[r2SCAN] AgAuSn₄ (space group I4̄m2): mean Bader charge on silver atoms = -0.30 e, mean Bader charge on gold atoms = -0.77 e, mean Bader charge on tin atoms = 0.27 e
[r2SCAN] Pt₆ZnBi (space group P4/mmm): mean Bader charge on platinum atoms = -0.31 e, mean Bader charge on zinc atoms = 0.81 e, mean Bader charge on bismuth atoms = 1.08 e
[r2SCAN] Sr2SnGe2 (space group P4/mbm): mean Bader charge on strontium atoms = 1.34 e, mean Bader charge on tin atoms = -0.52 e, mean Bader charge on germanium atoms = -1.08 e
[r2SCAN+rVV10] La₆AsTe₅ (space group C2/m): mean Bader charge on lanthanum atoms = 1.52 e, mean Bader charge on arsenic atoms = -1.92 e, mean Bader charge on tellurium atoms = -1.44 e
[r2SCAN+rVV10] Ba₆AuN₃ (space group P2₁/m): mean Bader charge on barium atoms = 1.09 e, mean Bader charge on gold atoms = -1.16 e, mean Bader charge on nitrogen atoms = -1.79 e
[r2SCAN] Cr₂Ni₉Sb (space group P4/mmm): mean Bader charge on chromium atoms = 0.84 e, mean Bader charge on nickel atoms = -0.23 e, mean Bader charge on antimony atoms = 0.34 e
[r2SCAN] Y₄NiGa₁₂ (space group Im3̄m): mean Bader charge on yttrium atoms = 1.53 e, mean Bader charge on nickel atoms = -0.47 e, mean Bader charge on gallium atoms = -0.47 e
[r2SCAN] Ba₄Pt₃O₉ (space group P1): mean Bader charge on barium atoms = 1.58 e, mean Bader charge on platinum atoms = 1.21 e, mean Bader charge on oxygen atoms = -1.11 e
[r2SCAN+U] Ba₂Mn(AsO₄)₂ (space group P2₁/c): mean Bader charge on barium atoms = 1.68 e, mean Bader charge on manganese atoms = 1.57 e, mean Bader charge on arsenic atoms = 2.78 e, mean Bader charge on oxygen atoms = -1.31 e
[r2SCAN+rVV10] C₈H₁₁Cl₂N₃O₄ (space group P1̄): mean Bader charge on carbon atoms = 0.89 e, mean Bader charge on hydrogen atoms = 0.21 e, mean Bader charge on oxygen atoms = -1.21 e, mean Bader charge on nitrogen atoms = -1.35 e, mean Bader charge on chlorine atoms = -0.24 e
[r2SCAN] Ru₂HfGe (space group Fm3̄m): mean Bader charge on ruthenium atoms = -0.83 e, mean Bader charge on hafnium atoms = 1.62 e, mean Bader charge on germanium atoms = 0.04 e
[r2SCAN+rVV10] Rb₂MgSnCl₆ (space group Fm3̄m): mean Bader charge on rubidium atoms = 0.90 e, mean Bader charge on magnesium atoms = 1.74 e, mean Bader charge on tin atoms = 1.38 e, mean Bader charge on chlorine atoms = -0.82 e
[r2SCAN] WMo2NiB3 (space group Cmcm): mean Bader charge on tungsten atoms = 0.89 e, mean Bader charge on molybdenum atoms = 0.81 e, mean Bader charge on nickel atoms = -0.27 e, mean Bader charge on boron atoms = -0.75 e
[r2SCAN+rVV10] AgSe₃I (space group Pmna): mean Bader charge on silver atoms = 0.33 e, mean Bader charge on selenium atoms = 0.02 e, mean Bader charge on iodine atoms = -0.40 e
[r2SCAN+rVV10] BaSb₂Se₄ (space group Cmcm): mean Bader charge on barium atoms = 1.45 e, mean Bader charge on antimony atoms = 1.06 e, mean Bader charge on selenium atoms = -0.89 e
[r2SCAN] Sr3Ag2Zn9 (space group Immm): mean Bader charge on strontium atoms = 1.32 e, mean Bader charge on silver atoms = -0.52 e, mean Bader charge on zinc atoms = -0.33 e